crystal; space group; case; functional; E_form (EF at midgap) [eV]
W2SeS3; Pm; N on Se's site, in the growth that favours it most; r2SCAN+rVV10 with HSE06 band edges; 0.75